Simulation summary

low-density a-InGaZnO4 (ρ = 5.53 g/cm³), Ga atom (bonded to 4 O; 3.37 Å from the defect) at interstitial H (charge -1; as a hydroxyl; nearest metals Ga at 2.4 Å, Zn at 2.5 Å, In at 3.1 Å, Ga at 3.4 Å and Zn at 3.6 Å); r²SCAN (remark: such values missed their lab check; a learned potential made the glass; metals trap two of the electrons, and in HSE06 such forms are almost never as stable as charge +1; includes a lasting rearrangement of the glass); nuclear quadrupole coupling constant C_Q of ⁷¹Ga: 15.5 MHz; ηQ: 0.75